Calculated properties

Calculations on LiZn2FeS4 (space group Pmc21) with r²SCAN yield a density of 3.39 g/cm^3, a signed distance to the hull of all other phases (positive above) of 63 meV atom⁻¹ and an energy of cohesion of 3.53 eV per atom. Calculations on ZnGeSiO5 (space group P21) with r2SCAN+rVV10 yield a net magnetization of 0.0 Bohr magnetons per atom. With r2SCAN+U, we obtain for Cu4FeTiO6 (space group C2/m) a spin-spiral stabilization energy relative to the most stable collinear configuration of 1.9 meV per magnetic atom, a spin-spiral wavelength λ of 10 angstrom, an angle away from parallel or antiparallel alignment for the spiral's nearest rotating spins of 70 ° and a spin-spiral twist rate q of 369 ° per nm. Calculations on tetragonal AsInMn (space group #129) with r²SCAN yield a highest magnetic moment on any atom of 3.83 μB, a μ_0M_s of 0.00 T, an abs((N_↑ − N_↓)/(N_↑ + N_↓)) at EF of 0.00 % and an E(lowest non-FM order) − E(FM) of -304 meV per magnetic atom. With optB86b-vdW, we obtain for orthorhombic RuS8Ta3 (space group #44) a density of 6.70 g/cm^3, a signed distance to the hull of all other phases (positive above) of 34 meV atom⁻¹ and a DOS(EF) of 0.46 per eV per atom. Calculations on monoclinic CaMn3Sc5 (space group #11) with r²SCAN yield a ΔHf of 0.0 eV per atom. With r2SCAN+rVV10, we obtain for tetragonal CuMnP2Zn (space group #137) a net magnetization of 0.0 Bohr magnetons per atom. With r²SCAN, we obtain for monoclinic GeOsRe3Tc5 (space group #6) an atomic volume of 14 Å^3/atom. Calculations on rhombohedral ordered Ga0.5Al1.5O3 (space group #155) with r²SCAN yield an atomic volume of 9 Å^3/atom. With r²SCAN, we obtain for monoclinic Ba2Fe3Ge4Ru (space group #5) (remark: the magnetic order is undecided) a net magnetization of 0.0 Bohr magnetons per atom. With r²SCAN, we obtain for monoclinic In2N5NbZn2 (space group #4) a ΔHf of -0.4 eV per atom. With r2SCAN+rVV10, we obtain for trigonal PdSb2V (space group #164) a density of 8.07 g/cm^3, a signed distance to the hull of all other phases (positive above) of 80 meV atom⁻¹, an energy of cohesion of 4.02 eV per atom and a DOS(EF) of 0.65 per eV per atom. With r2SCAN+rVV10, we obtain for Ti2O3(SO4) (space group Cccm) a calculated band-gap energy of 3.0 eV. With r2SCAN+rVV10, we obtain for In2SbTe2 (space group R-3m) an atomic volume of 35 Å^3/atom. With r²SCAN, we obtain for cubic B3Ga7 (space group #202) a calculated band-gap energy of 0.0 eV. With r²SCAN, we obtain for tetragonal CuSi2V (space group #139) (remark: the magnetic order is undecided) a highest magnetic moment on any atom of 0.45 μB, a μ_0M_s of 0.00 T, an abs((N_↑ − N_↓)/(N_↑ + N_↓)) at EF of 0.00 % and an E(lowest non-FM order) − E(FM) of -3 meV per magnetic atom.